Computed values

Q: What does r2SCAN give for Sr<sub>2</sub>Rh<sub>4</sub>ZnAs<sub>3</sub> (strontium rhodium zinc arsenide) (P-4m2)?
A: The resistivity times mean free path along worst axis is 19.6 ×10⁻¹⁶ Ω m².

Task: estimate the r2SCAN result for the Pd-Au-In compound Pd<sub>4</sub>Au<sub>3</sub>In<sub>4</sub> (Immm).
Answer: resistivity times mean free path along worst axis 18.0 ×10⁻¹⁶ Ω m²

Task: estimate the r2SCAN result for the Ti-V-Mo compound TiV<sub>2</sub>Mo (P4/mmm).
Answer: resistivity times mean free path along worst axis 12.4 ×10⁻¹⁶ Ω m²

Q: What does r2SCAN give for the Sc-Tl compound Sc<sub>5</sub>Tl<sub>6</sub> (Immm)?
A: The resistivity times mean free path along worst axis is 36.8 ×10⁻¹⁶ Ω m².

Q: What does r2SCAN give for Pt<sub>5</sub>CdSb (platinum cadmium antimonide) (P4/mmm)?
A: The resistivity times mean free path along worst axis is 15.0 ×10⁻¹⁶ Ω m².

Task: estimate the r2SCAN result for Ta<sub>2</sub>Ru<sub>5</sub>GaB<sub>2</sub> (tantalum ruthenium gallium boride) (P4/mbm).
Answer: resistivity times mean free path along worst axis 49.6 ×10⁻¹⁶ Ω m²

Task: estimate the r2SCAN+rVV10 result for AgSnTe<sub>3</sub> (silver tin telluride) (C2/m).
Answer: resistivity times mean free path along worst axis 294 ×10⁻¹⁶ Ω m²

Q: What does r2SCAN give for Nb<sub>2</sub>Se<sub>3</sub> (niobium selenide) (P2<sub>1</sub>/m)?
A: The resistivity times mean free path along worst axis is 74.4 ×10⁻¹⁶ Ω m².

Task: estimate the r2SCAN result for the Y-Mg-Rh-Ir compound Y<sub>3</sub>Mg<sub>3</sub>RhIr<sub>2</sub> (P-62m).
Answer: resistivity times mean free path along worst axis 21.4 ×10⁻¹⁶ Ω m²

Q: What does r2SCAN give for the Ta-Ru-Pd compound Ta<sub>6</sub>Ru<sub>5</sub>Pd (Immm)?
A: The resistivity times mean free path along worst axis is 11.0 ×10⁻¹⁶ Ω m².

Q: What does r2SCAN give for Ba<sub>2</sub>LaHfO<sub>6</sub> (barium lanthanum hafnium oxide) (C2/m)?
A: The resistivity times mean free path along worst axis is 33.2 ×10⁻¹⁶ Ω m² and the spin polarisation of current is -100 %.

Task: estimate the r2SCAN result for the La-Mg-Zn compound LaMg<sub>6</sub>Zn<sub>4</sub> (P-6m2).
Answer: resistivity times mean free path along worst axis 25.5 ×10⁻¹⁶ Ω m²

Q: What does r2SCAN give for CaRhGe<sub>2</sub> (calcium rhodium germanide) (Cmcm)?
A: The resistivity times mean free path along worst axis is 20.8 ×10⁻¹⁶ Ω m².

Task: estimate the r2SCAN result for HfAg4 (I4/m).
Answer: resistivity times mean free path along worst axis 30.5 ×10⁻¹⁶ Ω m²

Task: estimate the r2SCAN result for the Ta-Cr-Al compound Ta<sub>5</sub>Cr<sub>4</sub>Al (P4/mmm).
Answer: resistivity times mean free path along worst axis 106 ×10⁻¹⁶ Ω m²

Q: What does r2SCAN give for Y<sub>2</sub>OS (P4/nmm)?
A: The resistivity times mean free path along worst axis is 136 ×10⁻¹⁶ Ω m².